Computed values

1. amorphous SiO2 surface with an OH density of 4.1 nm⁻², reaction O-H* + Zr(NMe2)4 → O-Zr(NMe2)3* + HNMe2 (Zr(NMe2)4 = tetrakis(dimethylamido)zirconium) at a full inhibitor layer of bis(dimethylamino)dimethylsilane (bound by SiMe2(NMe2)2 + H* → SiC4H12N* + C2H7N; 2.1 per nm²), less one molecule per cell,, 1.45 nm² cell, gas at 10 Pa: transition-state theory on ωB97M-V//r2SCAN+rVV10 (remark: not checked against measurements; an upper limit; one patch of a glass that a learned potential made; the reference layer relaxed to a lower form; the slab has a lower form; with estimated vibrations) −k_B d ln k_des/d(1/T) of the gaseous product at 250 °C 0.66 eV, log10(k_des/s⁻¹) of the gaseous product at 250 °C 11.0, log10 of the reaction probability per surface collision at 250 °C 0.0
2. OH-terminated amorphous InGaZnO4 (6.9 OH nm⁻²), Si atom (bonded to 3 H and N, and to O of the surface) of intact adsorbed SiH3(NMe2), coverage 0.86 per nm²: PBEsol ΔSCF on r2SCAN+rVV10 geometries (remark: its lab check passed, but had no case like this; one small patch, and a learned potential made the glass; the surface is metastable, as it has a lower form; partly dissociated, with a bond stretched by over 18%) Si 2p3/2 core ionization energy (relative to the vacuum level of the surface with no adsorbate, calibrated using one experimental peak) 105.66 eV